Simulation summary

We ran PBE+U on Co3ZnCr2O8 (C2) and found that its magnetization M is 0.0 Bohr magnetons per atom.
When FePt2Ni (P4/mmm) (+1% uniaxial strain along [001]) is calculated with PBEsol, the magnetization M is 1.2 Bohr magnetons per atom.
We ran r2SCAN on C2MnO6Rb2 (Fdd2, #43) and found that its magnetization M is 0.0 Bohr magnetons per atom.
We ran PBEsol on MnRh2Lu (Fm-3m) (on the lattice of MnRh2Ti) and found that its magnetization M is 1.0 Bohr magnetons per atom.
We ran PBE on B6Co21Sc2 (Fm-3m, #225) and found that its magnetization M is 0.7 Bohr magnetons per atom.
When FeNbO6Pb2 (P4/mmm, #123) is calculated with PBE+U, the magnetization M is 0.5 Bohr magnetons per atom.
We ran optB88-vdW on AlCo2Cu2 (Imm2, #44) (uniaxial strain ε = -0.5% along [100]) and found that its magnetization M is 0.5 Bohr magnetons per atom.
When ordered VS0.5Se1.5 (P3m1, #156) is calculated with PBE+D3(BJ), the magnetization M is 0.3 Bohr magnetons per atom.
When IrO3Ti (R3, #146) is calculated with LAK, the magnetization M is 0.0 Bohr magnetons per atom.
When Cu7Co (Pmmm) (on the lattice of Fe7Co) is calculated with PBE, the magnetization M is 0.2 Bohr magnetons per atom.
When FeCoB2 (Pmn21) (+1.5% biaxial strain in the (010) plane) is calculated with LDA, the magnetization M is 0.2 Bohr magnetons per atom.
When CoFe3 (Cmmm, #65) (uniaxial strain ε = -3% along [010]) is calculated with LDA, the magnetization M is 2.3 Bohr magnetons per atom. In experiments on unstrained CoFe3 (phase not stated), the saturation moment per atom is 2.5 μB (approximate peak value of Fe-Co alloys near this composition).